First-principles data

- Mg at the Σ7 (321)[-111] symmetric tilt grain boundary in fcc Ir, substituting for Ir, 3.62 solute atoms per nm²: r2SCAN + Landauer transport (remark: this method missed its lab check on pure metals' clean boundaries; the solute changed the boundary's structure; may not be converged) added area-specific resistance vs. the undoped boundary 0.143 fΩ m², Sharvin-corrected specific resistance 0.898 fΩ m², 1 − T̄ (T̄ = mean electron transmission probability) 64.3 %, conductance per area from the Landauer formula 0.7159 ×10¹⁵ S/m²
- monoclinic ZrO2 (P21/c, no. 14), Nb dopant on a Zr site, charge 0, spin 1/2, about C1 symmetry, nucleus: O with 1 Nb at 2.13 Å and 3 Zr at 2.16 to 2.27 Å, 2.13 Å from the atom with the most spin: PBEsol on HSE06 geometries isotropic ¹⁷O hyperfine constant A_iso 1.79 MHz, uniaxial hyperfine constant b of the oxygen-17 nucleus (A∥ = a + 2b) -2.82 MHz, site spin magnetisation (Voronoi-cell integration) 0.028 electrons
- zinc-blende ZnTe, P dopant on a Te site, charge -1, Td symmetry, local vibrational mode: the 2nd highest of 2, mostly of atoms other than the defect's P: HSE06 at r2SCAN's lattice (remark: may lie within the host's longitudinal optical band) harmonic frequency calculated in the 64-atom host supercell with one k-point 213 1/cm
- bare Cu(111) surface, In atom (in C2H6In; bonded to 2 C, and to 3 Cu of the surface) of the adsorbed product of the step InMe3 → InMe2* + Me*, coverage 1.14 × 10¹⁴ cm⁻²: r2SCAN ΔSCF on r2SCAN+rVV10 geometries (remark: not checked against measurements; the product may have lower forms) work-function-corrected In 3d5/2 core-level shift relative to In bonded to 3 C in gaseous InMe3 (adsorbate-free surface Φ added) -1.97 eV, initial-state part of the In 3d5/2 shift (relative to In bonded to 3 C in gaseous InMe3, after adding the adsorbate-free surface's work function) 0.94 eV, final-state (screening) part of the In 3d5/2 shift (relative to In bonded to 3 C in gaseous InMe3, after adding the adsorbate-free surface's work function) -2.91 eV
- Sn on Ga's site near the interface of amorphous SiO2 on β-Ga2O3(-201), site 2.6 Å deep in the β-Ga2O3 layer from interface 1: DFT (r2SCAN) (remark: one site in one model; shallow levels aren't counted) stable charge across the gap of β-Ga2O3 1 e
- clean AlN(10-10) surface, surface Al atom (bonded to 3 N, and to N of the adsorbate; level with the adsorbate-free surface's top heavy atom) beside reacted SiH3(NiPr2) (split into C6H16NSi (on Al and N) and H (on Al)), coverage 1.08 × 10¹⁴ cm⁻²: r2SCAN ΔSCF on r2SCAN+rVV10 geometries (remark: its lab check passed, but had no case like this; other products may be lower) Al 2p3/2 BE shift from the substrate signal 0.36 eV, Al 2p3/2 CLS in the initial-state approximation, relative to the substrate peak 0.27 eV, Al 2p3/2 final-state shift vs. the substrate line 0.09 eV
- α-Al2O3, Ni dopant on an Al site, charge 0, spin 1/2, about C1 symmetry, nucleus: O with 1 Ni at 1.87 Å and 3 Al at 1.87 to 2.00 Å, 1.87 Å from the atom with the most spin: PBEsol on HSE06 geometries isotropic ¹⁷O hyperfine constant A_iso -1.05 MHz, uniaxial hyperfine constant b of the oxygen-17 nucleus (A∥ = a + 2b) 2.06 MHz, ¹⁷O quadrupolar coupling constant CQ -5.61 MHz, site spin magnetisation (Voronoi-cell integration) -0.021 electrons
- isolated B atom on free-standing pristine single-layer 1H-WSe2: HSE06-D3(BJ) on r2SCAN+rVV10 geometries (remark: r2SCAN+rVV10 missed the one such barrier measured; bonds of the sheet break open; a lower site may be missing; the top is no saddle, but the path's highest minimum; a trap on the path costs more to leave; only between two bound sites, not for getting free; partly strain, at r2SCAN+rVV10's lattice constant) energy barrier from its landing spot through the sheet to the opposite side 0.00 eV
- single platinum adatom on nickel (111) subjected to 1.5% in-plane biaxial compression: r2SCAN+rVV10 (remark: this method missed its lab check on metal adatoms) ΔE_ads from the free atom (negative = exothermic) -5.042 eV
- the gas-phase ion-pair formation e⁻ + TiCl3(hfac) → TiCl2(hfac)⁺ + Cl⁻ + e⁻, hfac: hexafluoroacetylacetonato: B2GP-PLYP-D3(BJ)//ωB97X-D3(BJ) (remark: not checked against measurements) thermochemical onset at 0 K 7.38 eV
- an extra Ni atom in amorphous Ta2O5, charge 0, mean over cells: DD-PBE0 on r2SCAN geometries (remark: not checked against measurements; a learned potential made the glass) overall barrier to travel 10 Å from the most stable position 1.23 eV
- NiSi (Pnma, no. 62), freestanding (001) thin film (t = 1.11 nm), 16 atomic layers thick, terminated on each side by Si 0.59 Å above the next Ni plane before relaxation, ordered top-side F adsorption at 5.9×10¹⁴ atoms/cm², [100] transport at 300 K: PBEsol on rescaled r2SCAN geometries (remark: not checked against measurements) ballistic conductance per unit width for a Fermi level shift of -0.2 eV 5.51 G₀/nm, ballistic conductance per unit width for a Fermi level shift of -0.1 eV 6.12 G₀/nm, ballistic conductance per unit width for a Fermi level shift of +0.1 eV 6.79 G₀/nm, ballistic conductance per unit width for a Fermi level shift of +0.2 eV 6.55 G₀/nm